| Compound | Symmetry | System | Functional | Remark | Result |
|---|---|---|---|---|---|
| α-cristobalite SiO2(101) with a single-silanol density of 4.9 nm⁻² | - | reaction Si-O-H* + ZrCl4 → Si-O-ZrCl3* + HCl (next cycle's ligand exchange; following O-H* + SiCl4 → O-SiCl3* + HCl and then O-SiCl3* + H2O → O-SiCl2(OH)* + HCl and then O-SiCl2(OH)* + H2O → O-SiCl(OH)2* + HCl and then O-SiCl(OH)2* + H2O → O-Si(OH)3* + HCl; the grafted Si is bonded to one O of the surface), cell area 1.63 nm² | RPBE//r²SCAN+rVV10 | not checked against measurements | energy of adsorption of the unreacted species (exothermic taken as negative) 0.01 eV; reaction energy from separated reactants to separated products 0.12 eV; net energy change for adsorption plus surface reaction, starting from separated reactants and excluding product desorption 0.28 eV; energy required to desorb the gaseous product -0.16 eV |
| Ru | #194 | defect pair of interstitial oxygen and off-center chlorine substituting for ruthenium, supercell size: 96 sites | RPBE on rescaled r²SCAN geometries | not checked against measurements; may include binding to the vacancy beside Cl; the interaction reaches far, so further shells and periodic images may matter | maximum binding energy among the configurations examined (attraction positive) 1.404 eV |
| cubic Sc2O3 | - | Nb on the Sc site (Nb(Sc)), Wyckoff 8a site, 6-fold coordinated by O, mean neighbour distance 2.12 Å | r2SCAN | - | Bader charge of the Nb atom in charge state +2 2.90 e; Bader charge of the Nb atom in charge state +1 2.50 e; Bader charge of the Nb atom in charge state 0 2.07 e; Bader charge of the Nb atom in charge state -1 1.66 e; Bader charge of the Nb atom in charge state -2 1.39 e |
| interstitial Y in OH-containing a-SiO2 at one OH group per six Si | - | defect charge +2, EF at mid-gap, mean over cells (lowest-energy site in each) | r²SCAN+rVV10 on r²SCAN geometries | not checked against measurements; the glass is a bond-switching model | solution energy relative to bulk Y -1.17 eV; solution energy relative to an isolated Y atom -5.51 eV |
| β-Si3N4(0001) with respective NH2 and NH surface densities of 6.0 and 6.0 nm⁻² | - | reaction N-SiH2I* + NH2 → N-SiH2(NH2)* + I (ligand's substitution by a radical; following N-H* + SiH2I2 → N-SiH2I* + HI; the grafted Si is bonded to one NH of the surface), cell area 1.50 nm² | HSE06-D3(BJ)//r²SCAN+rVV10 with a ωB97M-V cluster correction | not checked against measurements; its electronic state is in doubt; the products apart lie too high, without the free I atom's spin-orbit coupling | energy required to desorb the gaseous product 0.34 eV |
| Al7BN8 | #8 | K on the Al site (K(Al)), ordered alloy, Wyckoff position 4b, coordinated by 4 N at an average distance of 1.90 Å | DD-RSH-CAM | - | nearest-neighbour K–N distance, charge state +4 2.43 Å; distance of the K atom from the lattice site, charge +4 1.84 Å; nearest-neighbour K–N distance, charge state +2 2.22 Å; distance of the K atom from the lattice site, charge +2 0.98 Å; nearest-neighbour K–N distance, charge state -1 2.28 Å; distance of the K atom from the lattice site, charge -1 0.36 Å |
| F–Si(100)(2×1) with one Si–F bond per dimer atom | - | Cl atom (bonded to Ta; Cl-Ta 2.23 Å) of intact adsorbed TaCl5, coverage = 0.85/nm2 | r²SCAN ΔSCF on r²SCAN+rVV10 geometries | not checked against measurements | initial-state Cl 2p3/2 core-level shift vs. Cl bonded to Ta in gas-phase TaCl5, averaged over 5 such atoms 1.03 eV |
| O dangling bond (backed by one Si) near the interface of SiO2 on Si(111) | - | 4.2 angstroms inside the SiO2 (amorphous) from interface 1 | HSE06 | one site in one model; the defect moves or rebonds away from this site; its rebonding leaves an atom further out short of a bond; this method missed its lab check | Fermi energy relative to the Si VBM at which charge states +1 and 0 are equally stable 0.22 eV |
| WO3 | #14 | H on the O site (H(O)), site 4e (2 × W, mean bond length 1.91 Å) | HSE06 | a lower state may be missing; a less sure level; the host's gap is unsure; this method missed its lab check | trap depth Ec − Et (+/0) 0.33 eV |
| TaC | #225 | vacancy-mediated migration of Fe, on the Ta sublattice, in a pair with one Ta vacancy | optB86b-vdW on r²SCAN geometries | - | Fe magnetic moment at the saddle point 1.61 μ_B |
| Ge(100)-2×1 fully covered by H-Ge-Ge-H dimers | - | recoil ejection of H from the surface, θ = 25° from the outward normal, φ random over open azimuths, highest atom H bound to the surface by 1 H-Ge bond, 1.28 nm² cell, T = 0 K | r²SCAN molecular dynamics | not checked against measurements | estimated asymptotic outward kinetic energy of H for an initial recoil energy of 3.262 eV 0.02 eV; estimated asymptotic outward kinetic energy of H for an initial recoil energy of 3.441 eV 0.16 eV; estimated asymptotic outward kinetic energy of H for an initial recoil energy of 5.208 eV 1.61 eV |
| O diffusion along the Σ7 (111) twist grain boundary in fcc Cu | - | - | PBEsol | the same calculation in r2SCAN missed its lab check | substitutional oxygen energy relative to the most stable oxygen state there 0.48 eV; E(O_i) − E(most stable O state there) 0.00 eV |
| cubic Y2O3 | #206 | Y vacancy (V(Y)), yttrium site having 6 oxygen neighbours, mean distance 2.28 Å, excess of spin-up over spin-down worth 3 μB at charge +2 and 2 μB at charge +1 | DD-r²SCAN | the spin is unsure; the host also self-traps holes; from an extrapolated curve; such barriers missed their lab check, and real ones can be far lower | classical barrier to hole trapping by the defect in charge state +1, from configuration-coordinate curves 0.01 eV |
| RuSi | #221 | isolated 1.86 nm thick (110) slab, 9-monolayer film, J ∥ [001], 300 K | r2SCAN | not checked against measurements | Sharvin conductance per unit width with EF shifted by -0.2 eV 15.9 G₀/nm; Sharvin conductance per unit width with EF shifted by -0.1 eV 16.1 G₀/nm; Sharvin conductance per unit width with EF shifted by +0.1 eV 15.1 G₀/nm; Sharvin conductance per unit width with EF shifted by +0.2 eV 14.0 G₀/nm |
| clean Si0.5Ge0.5(100)-p(2×2) with buckled dimers and adsorbed Si2Cl6 | - | molecular adsorption, coverage 0.82 nm⁻² | r²SCAN+rVV10 | one random arrangement of the alloy; at best metastable, as a reacted form is lower in r2SCAN+rVV10 | shortest bond from adsorbate Si to surface Ge 2.42 Å; shortest bond from adsorbate Cl to surface Si 2.26 Å; largest adsorption-induced change in Si-Cl bond length 0.305 Å; largest change in silicon-silicon bond length on adsorption 0.146 Å |
| a-Al2O3 with 7.2 F/nm² | - | ligand transfer F* + Zn(CH3)2 → CH3* + ZnF(CH3), which hands CH3 to a top Al atom (originally bonded to 2 O and 2 F), 1.11 nm² supercell | r²SCAN+rVV10 | not checked against measurements; one patch of a glass that a learned potential made; the surface is metastable, as it has a lower form | adsorption energy of the unreacted molecule (negative = exothermic) -0.63 eV; reaction energy from the separated reactants to the separated products 0.73 eV; energy change from the separated reactants to the products as adsorbed, desorption not included -1.05 eV; energy change on desorption of the gaseous product 1.78 eV |